compound	symmetry	system	theory	remark	surface energy per unit area [J m⁻²]
(111) CaNbO4 surface	P21/c	-	DFT-r2SCAN	-	0.8
(001) Ga15Mo8BO48 surface	Fmm2	-	DFT-r2SCAN	perhaps lowered by a distortion	1.1
La16MnO16Se3S8	Fmm2	(011) surface	DFT-r2SCAN	-	0.7
SrLaO2(O2)	Cm	(11-2) face	r2SCAN+rVV10	may be polar	0.8
(20-23) YPt2In surface	P63/mmc	-	DFT-r2SCAN	-	1.3
(100) AlSiCN surface	Pmn21	-	r2SCAN+rVV10	-	2.8
(110) NbMo surface	Pm-3m	-	DFT-r2SCAN	-	2.8
(102) LiNdS2 surface	P21/c	-	r2SCAN+rVV10	-	0.7
(105) Ag2MgO4 surface	I41/amd	-	r2SCAN+U+rVV10	may be polar	1.0
ZrAgZn	P63/mmc	(21-30) surface	DFT-r2SCAN	-	1.7
(102) ScTe2 surface	Pnma	-	r2SCAN+rVV10	may be polar	0.5
LiPdIn4	I4/mcm	(001) surface	r2SCAN+rVV10	-	0.8
argutite (germania)	-	(210) face	DFT-r2SCAN	-	1.4
(112) Pd5InAs surface	P4/mmm	-	DFT-r2SCAN	-	1.3
(111) IrGa2 surface	Fm-3m	-	DFT-r2SCAN	-	1.0
(10-2) Tl2ZrS3 surface	P21/m	-	r2SCAN+rVV10	-	0.3